Calculated properties

Task: estimate the r2SCAN+rVV10 result for Y6SnSi2Te3 (space group C2/m).
Answer: formation energy from the elements -1.30 eV atom⁻¹

Q: What does r2SCAN+rVV10 give for SiSeS (space group Cmmm)?
A: The nearest-neighbour bond length d(Si–S) is 2.13 Å and the nearest-neighbour bond length d(Si–Se) is 2.29 Å.

Task: estimate the r2SCAN result for SrAgZnGa2 (space group I-4m2).
Answer: shear elastic modulus 27.6 GPa, Young modulus 72.0 GPa, ν 0.30, calculated density 6.32 g/cm3, incompressibility K 60.8 GPa and universal elastic anisotropy (AU) 0.46

Q: What does r2SCAN give for BaSr4In (space group P4/mmm)?
A: The elastic constant C11 is 31.2 GPa, the elastic constant C12 is 1.5 GPa, the elastic constant C13 is 8.2 GPa, the elastic constant C33 is 30.9 GPa, the elastic constant C44 is 11.6 GPa and the elastic constant C66 is 6.8 GPa.

Task: estimate the HSE06 result for MgV4S8 (space group P-1).
Answer: calculated energy gap 0.96 eV

Q: What does r2SCAN+rVV10 give for Gd-155 Mossbauer data on Cs2LiGdI6 (space group Fm-3m)?
A: The isomer shift δ at the Gd site referred to a source embedded in SmPd3 is 0.54 mm/s and the quadrupole coupling eQV_zz at the Gd site is 0.00 mm/s.

Task: estimate the r2SCAN shifted to the HSE06 gap result for Cs4CaPb3F12 (space group Im-3m).
Answer: long-wavelength index of refraction 1.65, ε∞ 2.71, refractive index at 589 nm 1.67, Abbe value 32, energy at which direct absorption first reaches 1 per micrometre 4.58 eV and calculated energy difference ΔE (absorption onset minus band gap) 0.01 eV

Task: estimate the HSE06 result for Rb2KRhF6 (space group I4/m).
Answer: calculated energy gap 4.68 eV

Task: estimate the r2SCAN+rVV10 shifted to the HSE06 gap result for C3H8N10O (space group P-1).
Answer: long-wavelength index of refraction 1.70, ε∞ 2.90, refractive index at 589 nm 1.73, optical birefringence (λ → ∞) 0.309, optical birefringence at 589 nm 0.330 and Abbe value 39

Task: estimate the r2SCAN+U result for NaSrCrF6 (space group P21/c).
Answer: nearest-neighbour bond length d(Cr–F) 1.89 Å, nearest-neighbour bond length d(Na–F) 2.18 Å and nearest-neighbour bond length d(Sr–F) 2.44 Å

Q: What does r2SCAN+rVV10 give for NaTlPuCl6 (space group P-31c)?
A: The electron density-of-states effective mass is 12 m₀, the effective density of states at the conduction band edge at room temperature is 1e+21 cm⁻³, the splitting between the lowest CB and the next like-spin CB is 0.00 eV, the energy separation to the opposite-spin conduction band minimum is 1.06 eV, the hole eff. mass is 2.8 m₀ and the hole density-of-states effective mass is 2.1 m₀.

Task: estimate the r2SCAN result for YAu6Ga (space group C2/m).
Answer: bare Drude plasma energy 4.88 eV, lowest bare plasma energy over all polarisations 3.90 eV, energy of the lowest-lying plasmon 11.58 eV, quasi-static Q_LSPR (−ε1/ε2) at 633 nm 0.70, solar absorptance of an opaque sample 32 % and fraction of daylight transmitted by a 10-nm-thick film 25 %